Simulation summary

compound; space group; case; method; density of states within about 0.4 eV of the Fermi level [states/eV per atom]
ordered Y5Ge1.5Si1.5; #189; -; PBE; 0.644
TaReSn2S8; Pmm2; -; r2SCAN+rVV10; 0.264
NbV4C3; #194; at 5 gigapascals; rev-vdW-DF2; 0.612
W2Re2Se7Te; #6; -; SCAN; 0.369